First-principles data

SevenNet-l3i5 (machine-learned potential) run on PbTaNb2O6 (Amm2) finished: mean atomic volume = 13.5 Å^3/atom
PBEsol run on Tl₂CaSi₂ (P4mm, #99), biaxially strained by +1% in the (110) plane (remark: doubtful) finished: mean density of states in a window of roughly ±0.2 eV centred on E_F = 0.238 states/eV per atom
LDA run on CdSeMoO₆, two-dimensional crystal, ε_biax = +1.5% in plane finished: calculated E_g = 3.22 eV
PBE run on TlLaMg (P6̄2m, #189), uniaxially strained by -0.8% along [112̄0] finished: calculated E_g = 0.00 eV
RPBE run on AlSc₅N₆ (P31m, #157) finished: hole effective mass (harmonic mean over directions) = 0.388 m_0
PBEsol run on nickel trialuminide (NiAl₃) (I4/mmm, #139) finished: mass per unit volume = 4.172 g/cm3, mean distance to the closest neighbouring atom = 2.692 Å, lattice constant a = 3.807 Å, lattice parameter c = 7.670 Å, ⟨d⟩ from the Ni site to its 12 NNs = 2.699 Å [expt.: NiAl3 (Pnma): density = 3.957 g/cm³ (X-ray)]
PW91 run on Ta₂S₅ (Cmmm, #65) (remark: doubtful: it includes the strain energy of another functional's geometry) finished: formation energy per atom = -0.67 eV per atom
PBE run on Ga₂NiRh₆Mn₆ (Fd3̄m, #227) finished: lattice constant a = 11.99 Å
RPBE run on Al₂PAs (Ima2, #46) finished: mean atomic volume = 22.7 Å^3/atom
PBE run on Ru₉Mo (P6̄m2, #187) finished: mean density of states in a window of roughly ±0.2 eV centred on E_F = 0.865 states/eV per atom
LAK run on Zn₅CdMg₂O₈ (Cm, #8) finished: hole effective mass (harmonic mean over directions) = 0.969 m_0
GW (G0W0 from PBE) run on LiZnP (F-43m), +2% biaxial strain in the (001) plane, other dimensions held finished: calculated direct gap E_g,dir = 1.920 eV
GLLB-SC run on SnTiSr₂O₆ (I4/m, #87), biaxially strained by +1% in the (001) plane finished: electron effective mass m* = 0.67 m_0
r²SCAN run on VAuBa₄O₆ (Cmcm, #63) finished: magnetic moment per atom = 0.17 μB per atom
optB88-vdW run on manganese monoarsenide (MnAs) (P6₃/mmc, #194), wurtzite-type initial configuration (remark: not the ground state) finished: magnetic moment per atom = 1.74 μB per atom [expt.: saturation moment per atom = 1.7 μB (NiAs type, 0 K)]
r²SCAN run on CuWS4 (P-1) finished: mean atomic volume = 19.2 Å^3/atom